[transition-state theory on rev-vdW-DF2//r2SCAN+rVV10] amorphous Si3N4 with 4.3 × 10¹⁴ F/cm² and 4.3 × 10¹⁴ NH/cm², reaction Mo(PhEt)2 → Mo(PhEt)* + PhEt (Mo(PhEt)2 = bis(ethylbenzene)molybdenum), at a gas pressure of 10 Pa, in a 1.16 nm² simulation cell (remark: this method missed its lab check on sticking probabilities; a lower path may exist; an upper limit; crowded by its periodic images; from a constrained structure, not a true saddle; its edge-sharing tetrahedra may be unusually reactive; one patch of a glass that a learned potential made; the slab has a lower form; with estimated vibrations): Arrhenius activation energy referenced to the adsorbed state at 250 °C = 1.99 eV, log10 of the surface reaction rate constant relative to the adsorbed state, k in s⁻¹, T = 250 °C = -8.1
[transition-state theory on HSE06-D3(BJ)//r2SCAN+rVV10] amorphous Al2O3 at 7.2 OH per nm² with surface O-MoO2Br* formed via O-H* + MoO2Br2 → O-MoO2Br* + HBr, reaction MoO2Br* + H2 → MoHO2* + HBr, at a gas pressure of 10 Pa, in a 1.11 nm² simulation cell (remark: not checked against measurements; one patch of a glass that a learned potential made; the slab has a lower form): Arrhenius activation energy referenced to the adsorbed state at 250 °C = 1.59 eV, log10 of the surface reaction rate constant relative to the adsorbed state, k in s⁻¹, T = 250 °C = -4.6, log10 of the back-reaction rate constant in s⁻¹ at 250 °C = 6.7, activation energy from the local Arrhenius slope for gaseous product desorption at 250 °C = 0.31 eV, log10(k_des/s⁻¹) of the gaseous product at 250 °C = 11.3, lg of the reactive collision probability at the surface at 250 °C = -17.4
[transition-state theory on r2SCAN+rVV10] wurtzite ZnO(0001) surface hydroxylated with 5.6 OH/nm² at bridging sites, reaction O-H* + HfCl4 → O-HfCl3* + HCl at a full inhibitor layer of (dimethylamino)trimethylsilane (bound by SiMe3(NMe2) + H* → SiC3H9* + C2H7N; 2.8 per nm²), less one molecule per cell,, at a gas pressure of 10 Pa, in a 1.44 nm² simulation cell (remark: not checked against measurements; from a constrained structure, not a true saddle; the polar slab has an unscreened field; the products lie above the transition state; with estimated vibrations): Arrhenius activation energy referenced to the adsorbed state at 250 °C = 0.88 eV, log10 of the pre-exponential factor for the reaction from the adsorbed state in s⁻¹ at 250 °C = 13.1, log10 of the surface reaction rate constant relative to the adsorbed state, k in s⁻¹, T = 250 °C = 4.7, lg of the reactive collision probability at the surface at 250 °C = 0.0
[transition-state theory on ωB97M-V//r2SCAN+rVV10] amorphous SiO2 with 4.1×10¹⁴ OH/cm², reaction O-H* + Ru(EtCp)2 → O-Ru(EtCp)* + EtCpH (Ru(EtCp)2 = bis(ethylcyclopentadienyl)ruthenium) at a full inhibitor layer of (dimethylamino)dimethyl(3,3,3-trifluoropropyl)silane (bound by SiMe2(C2H4CF3)(NMe2) + H* → SiC5H10F3* + C2H7N; 2.1 per nm²), at a gas pressure of 10 Pa, in a 1.45 nm² simulation cell (remark: not checked against measurements; an unconfirmed saddle; one patch of a glass that a learned potential made; the slab has a lower form; with estimated vibrations): Arrhenius activation energy referenced to the adsorbed state at 250 °C = 3.04 eV, log10 of the surface reaction rate constant relative to the adsorbed state, k in s⁻¹, T = 250 °C = -18.2, log10 of the back-reaction rate constant in s⁻¹ at 250 °C = 5.5, lg of the reactive collision probability at the surface at 250 °C = -28.5
[transition-state theory on ωB97M-V//r2SCAN+rVV10] fluorine-functionalized amorphous HfO2 at a coverage of 6.7 F/nm², reaction [C2H6N]* + MoO2Cl2 → Cl* + [C2H6N]MoO2Cl at a full inhibitor layer of (dimethylamino)trimethylsilane (bound by SiMe3(NMe2) + F* → C2H6N* + SiC3H9F; 2.5 per nm²), at a gas pressure of 10 Pa, in a 1.19 nm² simulation cell (remark: not checked against measurements; from a constrained structure, not a true saddle; one patch of a glass that a learned potential made; the slab has a lower form; with estimated vibrations): Arrhenius activation energy referenced to the adsorbed state at 400 °C = 1.20 eV, log10 of the surface reaction rate constant relative to the adsorbed state, k in s⁻¹, T = 400 °C = 4.2, log10 of the back-reaction rate constant in s⁻¹ at 400 °C = 11.5, lg of the reactive collision probability at the surface at 400 °C = -4.8
[transition-state theory on optB88-vdW//r2SCAN+rVV10] clean Ru(0001), reaction [C4H6O2]H* + RuO4 → [C4H6O2]ORuO2(OH)* at a full inhibitor layer of butanoic acid (bound by nPrCOOH → C4H7O2* + ½ H2; 6.3 per nm²), at a gas pressure of 10 Pa, in a 1.57 nm² simulation cell (remark: not checked against measurements; an unconfirmed saddle; the adsorbed precursor is ionized, so this holds only at about one per cell; with estimated vibrations): Arrhenius activation energy referenced to the adsorbed state at 250 °C = 1.35 eV, log10 of the surface reaction rate constant relative to the adsorbed state, k in s⁻¹, T = 250 °C = -2.1
[transition-state theory on rev-vdW-DF2//r2SCAN+rVV10] clean Cu(111), reaction [C6H5S]* + HfCl4 → Cl* + [C6H5S]HfCl3 at a full inhibitor layer of benzenethiol (bound by PhSH → C6H5S* + ½ H2; 5.4 per nm²), at a gas pressure of 10 Pa, in a 1.48 nm² simulation cell (remark: not checked against measurements; from a constrained structure, not a true saddle; the top may be a constrained point on the way into the layer; with estimated vibrations): Arrhenius activation energy referenced to the adsorbed state at 250 °C = 1.25 eV, log10 of the surface reaction rate constant relative to the adsorbed state, k in s⁻¹, T = 250 °C = 0.7, log10 of the back-reaction rate constant in s⁻¹ at 250 °C = 7.2, lg of the reactive collision probability at the surface at 250 °C = -13.7
[transition-state theory on optB88-vdW//r2SCAN+rVV10] Si(100)-(2×1), with one Cl on each dimer atom, reaction Mo(PhEt)2 → Mo(PhEt)* + PhEt (Mo(PhEt)2 = bis(ethylbenzene)molybdenum), 1.18 nm² cell, gas at 10 Pa (remark: r2SCAN+rVV10 missed its lab check on sticking probabilities; a lower path may exist; an electron probably moves on adsorption; from a constrained structure, not a true saddle; its electronic state is in doubt; with estimated vibrations): Arrhenius activation energy referenced to the adsorbed state at 250 °C = 2.11 eV, log10 of the surface reaction rate constant relative to the adsorbed state, k in s⁻¹, T = 250 °C = -9.3